Computed values

amorphous O66.67Si33.33, substitutional H on the O site (H_{O}), avg. over sites | HSE (remark: this method failed its lab check; a learned potential made the glass; HSE06 spreads holes too much in silica) | effective Hubbard U in charge state 0 0.74 eV